{"formula": "Ba₆Zn₂HgIn₃", "sg": "Immm", "xc": "WC", "average DOS within approximately ±0.4 eV of the Fermi level [states/eV per atom]": 0.762}
{"formula": "Sc₆Bi₂SbS₃", "sg": "C2/m", "case": "in the Sc₆Bi₂SbSe₃ lattice", "xc": "r²SCAN+SOC", "average DOS within approximately ±0.4 eV of the Fermi level [states/eV per atom]": 0.521}
{"formula": "Pd₃NiSn₂Sb₆", "sg": "R-3", "case": "+0.5% (10-10) biaxial strain", "xc": "vdW-DF-C09", "average DOS within approximately ±0.4 eV of the Fermi level [states/eV per atom]": 0.433}
{"formula": "BaFePtO₆", "sg": "P-31c", "xc": "DFT-r2SCAN", "average DOS within approximately ±0.4 eV of the Fermi level [states/eV per atom]": 0.421, "spin polarisation of the electronic states near the Fermi level [%]": 45.45, "largest atomic spin magnetic moment [μB]": 2.368}
{"formula": "AgCu₂O₄", "sg": "Imma", "case": "-1% (010) biaxial strain", "xc": "DFT-PBEsol", "average DOS within approximately ±0.4 eV of the Fermi level [states/eV per atom]": 0.465, "E_strained − E_unstrained [meV per atom]": 1.306, "mean in-plane stress (negative in compression) [GPa]": -1.321}
{"formula": "CoGa₂O₆", "sg": "Pnnm", "case": "in the ferromagnetic phase", "xc": "optB88-vdW", "average DOS within approximately ±0.4 eV of the Fermi level [states/eV per atom]": 0.508, "spin polarisation of the electronic states near the Fermi level [%]": -68.46, "largest atomic spin magnetic moment [μB]": 1.093}
{"formula": "TaSe5", "sg": "Cmcm", "case": "at 3 GPa", "xc": "rVV10", "average DOS within approximately ±0.4 eV of the Fermi level [states/eV per atom]": 0.431}
{"formula": "Mg₄Hf₄Cu₃AgCd₄", "sg": "P-43m", "xc": "DFT-r2SCAN", "remark": "doubtful", "average DOS within approximately ±0.4 eV of the Fermi level [states/eV per atom]": 0.371}
{"formula": "VPt₃Se₄Te₄", "sg": "P3m1", "case": "ferromagnetic (10-10) sheets with alternating magnetization", "xc": "HSE06+D3(BJ)", "average DOS within approximately ±0.4 eV of the Fermi level [states/eV per atom]": 0.193, "largest atomic spin magnetic moment [μB]": 1.901}
{"formula": "TiVMn2S8", "sg": "P-1", "xc": "DFT-HSE06", "average DOS within approximately ±0.4 eV of the Fermi level [states/eV per atom]": 0.089, "spin polarisation of the electronic states near the Fermi level [%]": 85.77, "largest atomic spin magnetic moment [μB]": 3.398}
{"formula": "MnPd₂Pt₉", "sg": "P4/mmm", "case": "in the MnCo₂Pt₉ lattice", "xc": "AM05", "average DOS within approximately ±0.4 eV of the Fermi level [states/eV per atom]": 1.258, "spin polarisation of the electronic states near the Fermi level [%]": 12.02, "largest atomic spin magnetic moment [μB]": 3.612}
{"formula": "Mg₄La₄CdAg₃In₄", "sg": "P-43m", "xc": "r²SCAN+SOC", "average DOS within approximately ±0.4 eV of the Fermi level [states/eV per atom]": 0.378}
{"formula": "Zr₅SSe₄Te₅", "sg": "P3m1", "xc": "DFT-HSE06", "average DOS within approximately ±0.4 eV of the Fermi level [states/eV per atom]": 0.192}
{"formula": "La8Cu2Ag", "sg": "C2/m", "xc": "MS-B86bl", "average DOS within approximately ±0.4 eV of the Fermi level [states/eV per atom]": 1.068}
{"formula": "ordered Mn₈Sn₀.₅Ge₀.₅", "sg": "C2/m", "case": "uniaxially strained by +3.6% along [010]", "xc": "DFT-r2SCAN", "remark": "doubtful: the average over energy may be far from the value at the Fermi level itself, and can even change the other way", "average DOS within approximately ±0.4 eV of the Fermi level [states/eV per atom]": 1.079}
{"formula": "NiAg₈In₅", "sg": "Amm2", "case": "-1.5% (001) biaxial strain", "xc": "WC", "average DOS within approximately ±0.4 eV of the Fermi level [states/eV per atom]": 0.334}
{"formula": "Ba₂Ir₃O₈", "sg": "C2/m", "case": "+2.4% (001) biaxial strain", "xc": "DFT-PBEsol", "remark": "doubtful: the average over energy may be far from the value at the Fermi level itself, and can even change the other way", "average DOS within approximately ±0.4 eV of the Fermi level [states/eV per atom]": 0.474}
{"formula": "V₃WSi₂C₆", "sg": "P3m1", "case": "ordered P3m1 structure with 8% unlike-atom pairs", "xc": "DFT-PBEsol", "remark": "doubtful: the average over energy may be far from the value at the Fermi level itself, and can even change the other way", "average DOS within approximately ±0.4 eV of the Fermi level [states/eV per atom]": 0.547}
{"formula": "AgPS", "sg": "Pnma", "xc": "DFT-PBEsol", "average DOS within approximately ±0.4 eV of the Fermi level [states/eV per atom]": 0.070}
{"formula": "Hf₆PtSn", "sg": "P3", "xc": "DFT-r2SCAN", "average DOS within approximately ±0.4 eV of the Fermi level [states/eV per atom]": 0.780, "total energy with respect to the Pm-3-ordered phase [meV per atom]": -32.15}
{"formula": "TaVCo", "sg": "P4/nbm", "xc": "optPBE-vdW", "average DOS within approximately ±0.4 eV of the Fermi level [states/eV per atom]": 1.113}
{"formula": "SrCaIrAuIn4", "sg": "P1", "case": "+2% biaxial strain in the (001) plane", "xc": "N12", "average DOS within approximately ±0.4 eV of the Fermi level [states/eV per atom]": 0.492}
{"formula": "C12H16Cl2AuN4O2", "sg": "P-1", "case": "at 2 GPa", "xc": "rVV10", "remark": "doubtful: the average over energy may be far from the value at the Fermi level itself, and can even change the other way", "average DOS within approximately ±0.4 eV of the Fermi level [states/eV per atom]": 0.073}
{"formula": "ordered PtSe₁.₂Te₀.₈", "sg": "P-3m1", "xc": "HISS", "average DOS within approximately ±0.4 eV of the Fermi level [states/eV per atom]": 0.234}
{"formula": "Fe₂Co₅Ni₅", "sg": "C2/m", "case": "+0.5% (010) biaxial strain", "xc": "DFT-r2SCAN", "average DOS within approximately ±0.4 eV of the Fermi level [states/eV per atom]": 0.811, "spin polarisation of the electronic states near the Fermi level [%]": -67.07, "largest atomic spin magnetic moment [μB]": 2.998}
{"formula": "TiCr₂NbO₈", "sg": "C222", "xc": "DFT-PBEsol", "average DOS within approximately ±0.4 eV of the Fermi level [states/eV per atom]": 0.302, "spin polarisation of the electronic states near the Fermi level [%]": 98.46, "largest atomic spin magnetic moment [μB]": 2.356}
{"formula": "Ge2Sn7C3", "sg": "Cm", "xc": "r²SCAN+rVV10", "average DOS within approximately ±0.4 eV of the Fermi level [states/eV per atom]": 0.275}
{"formula": "Ti8CoIr", "sg": "P21/m", "case": "+2.25% shear strain between [001] and [100]", "xc": "DFT-HSE06", "average DOS within approximately ±0.4 eV of the Fermi level [states/eV per atom]": 0.789}
{"formula": "Cu₂GaFeO₄", "sg": "P-6m2", "case": "under +0.75% shear between [1-100] and [0001]", "xc": "DFT-PBEsol", "average DOS within approximately ±0.4 eV of the Fermi level [states/eV per atom]": 0.367, "spin polarisation of the electronic states near the Fermi level [%]": -91.14, "largest atomic spin magnetic moment [μB]": 0.922}
{"formula": "AlGaSnBi₂", "sg": "P4/nmm", "xc": "r²SCAN-L", "average DOS within approximately ±0.4 eV of the Fermi level [states/eV per atom]": 0.533}
{"formula": "Sn3Si5C8", "sg": "P3m1", "case": "at 1.5 GPa", "xc": "r²SCAN+rVV10", "average DOS within approximately ±0.4 eV of the Fermi level [states/eV per atom]": 0.170}
{"formula": "5H-BaCrO₃", "case": "in the BaVO₃ lattice", "xc": "DFT-r2SCAN", "average DOS within approximately ±0.4 eV of the Fermi level [states/eV per atom]": 0.454, "spin polarisation of the electronic states near the Fermi level [%]": 99.98, "largest atomic spin magnetic moment [μB]": 2.054}